Calculated properties

Q: What does r²SCAN+rVV10 give for Rb₄SiTe₄ (P4₂/nmc)?
A: The net magnetic moment is 0.00 μB/atom.

Q: What does DFT (r2SCAN) give for the Ag₂ZnSnTe₃S (001) surface (Cm) (remark: on the second side of (001), next to Ag)?
A: The barrier to splitting adsorbed CH4 in r2SCAN is 2.11 eV, the barrier to splitting gaseous CH4 in r2SCAN is 2.039 eV, the energy of CH4's fragments side by side in r2SCAN is 2.04 eV and the transition-state energy for splitting CH4 in r2SCAN is 2.04 eV.

Q: What does DFT (r2SCAN) give for the silver gallium telluride Ag₂GaTe₃ (Cc)?
A: The shear modulus is 10 GPa and the Young's modulus is 28 GPa.

Task: estimate the DFT (r2SCAN) result for Mg3Au2In (Pmc21).
Answer: density 8.22 g/cm³, energy above competing phases 32 meV/atom, cohesive energy 2.85 eV/atom and states at Fermi level 0.27 per eV per atom